Simulation summary

When ordered PbSe0.5Te0.5 (Pm, No. 6) is calculated with PBE, the average volume per atom is 32.9 A^3/atom.
When ordered SnS0.5Se0.5 (R-3m, No. 166) is calculated with LDA, the calculated density is 5.932 g/cc, the mean nearest-neighbour (NN) spacing is 2.880 Å, the unit-cell edge length a is 4.104 Å, the unit-cell parameter c is 20.06 Å and the mean distance between the tin site and the 6 closest atoms is 2.900 Å.
We ran PBEsol on GaIn3PAs3 (Pm, No. 6) (+1.2% biaxial strain in the (100) plane) and found that its strain energy per atom is 1.849 meV per atom and its avg. in-plane stress (+ = tension) is 0.940 GPa.
We ran PBE on the barium strontium titanium oxide Ba2SrTi3O9 (P3m1, No. 156) (+1.5% biaxial strain in the (001) plane, other dimensions held) (remark: doubtful: the cells may differ in a second way, such as a distortion that only some of them made, so their differences needn't come from the stated change) and found that its mean nearest-neighbour (NN) spacing is 2.044 Å, its minimum first-shell distance around Sr is 2.674 Å and its maximum first-shell Sr–neighbour separation r_max is 3.128 Å.
We ran LDA (VWN) on B1 GdAs and found that its magnetic moment per atom is 3.49 μB per atom.
When GeTiO4 (Pmn21, No. 31) is calculated with LDA, the calculated density is 5.282 g/cc, the mean nearest-neighbour (NN) spacing is 1.891 Å, the unit-cell edge length a is 2.892 Å, the unit cell dimension b is 8.964 Å, the unit-cell parameter c is 4.476 Å and the mean distance between the titanium site and the 6 closest atoms is 1.936 Å.
When h-BN (P63/mmc) (-2% uniaxial strain along [11-20]) is calculated with rev-vdW-DF2, the CBM effective mass is 0.52 m0.
As measured, CdS (P63mc) has a band gap of 2.4 eV (295 K). When the cadmium sulfide CdS (P63/mmc, No. 194) is calculated with r2SCAN, the computed min. direct gap is 1.225 eV.
When SnTiSrBaO6 (F-43m, No. 216) (-3% biaxial strain in the (001) plane) is calculated with rigid-ion Morse (force field), the average volume per atom is 12.7 A^3/atom.
When GdMo2Os4Fe6 (Immm) is calculated with PBE+U, the ΔHf is 0.05 eV per atom.
When the Nb-W-Mo compound NbWMo3 (Fmm2, No. 42) (+1% biaxial strain in the (001) plane) is calculated with r2SCAN, the electronic DOS in a window of about ±0.2 eV centered on the Fermi energy is 0.471 states/eV per atom.
When the iron phosphide Fe4P (Pm-3m, No. 221) is calculated with LDA, the C12 is 57.22 GPa, the C44 is -4.57 GPa and the largest local magnetic moment (spin contribution) is 3.142 μ_B.
We ran LDA+U on the strontium copper ruthenium oxide SrCu3Ru4O12 (Im-3, No. 204) and found that its electronic DOS in a window of about ±0.4 eV centered on the Fermi energy is 0.785 states/eV per atom, its spin polarisation in the vicinity of the Fermi level is 15.76 % and its largest local magnetic moment (spin contribution) is 0.322 μ_B.
Experimentally, ZnS (phase not stated) has a band gap of 3.7 eV (bulk). When the zinc sulfide ZnS (P3m1, No. 156) is calculated with PBE0@PBE, the computed bandgap energy is 4.08 eV.
We ran PW91 on the Sc-Ta-Pt-Zn compound ScTaPtZn (P4mm, No. 99) and found that its computed bandgap energy is 0.00 eV.
We ran PBEsol on NbMoTiVSi4 (Pmm2) (-1.2% biaxial strain in the (010) plane) and found that its maximum first-shell Si–neighbour separation r_max is 3.048 Å and its strain along the (010) plane normal is 1.057 %.
When the manganese lead oxide MnPbO3 (R-3c, No. 167) (at 2.5 GPa) is calculated with PBEsol, the magnetic moment per atom is 0.60 μB per atom.
When the strontium zirconium titanium oxide Sr4ZrTi3O12 (Pmmm, No. 47) (+1% biaxial strain in the (010) plane) is calculated with r2SCAN, the CBM effective mass is 0.68 m0.
In the lab, Ni3Fe (Pm-3m) shows a C11 of 246 GPa (298 K) and a C12 of 148 GPa (298 K). We ran PBEsol on L12 Ni3Fe (Pm-3m) and found that its electronic DOS in a window of about ±0.2 eV centered on the Fermi energy is 0.757 states/eV per atom, its spin polarisation in the vicinity of the Fermi level is -58.88 %, its Hill shear modulus is 107.2 GPa, its Hill Young's modulus EH is 277.2 GPa, its C11 is 313.9 GPa and its C12 is 177.9 GPa.
Experiment gives PbO (litharge, tetragonal, B10 type, P4/nmm) a formation enthalpy of -219.2 kJ/mol (298 K). We ran r2SCAN on the lead oxide PbO (P63/mmc, No. 194) and found that its ΔHf is -0.95 eV per atom.
When ordered Sc0.5In0.5N (R-3m, No. 166) is calculated with TPSS, the computed bandgap energy is 1.94 eV.
We ran HSE06@PBE on the hafnium chloride HfCl4 (P2/c, No. 13) (+2% uniaxial strain along [100]) and found that its computed bandgap energy is 5.43 eV.
When Cd4PTe2Br (Pmm2, No. 25) is calculated with PBE, the computed min. direct gap is 0.302 eV.
When ZnHg6SeTe6 (R3m, No. 160) (-1% uniaxial strain along [0001]) is calculated with PET-OMAD-S (machine-learned potential), the strain energy per atom is 0.506 meV per atom and the uniaxial stress (+ tensile, − compressive) is -0.514 GPa.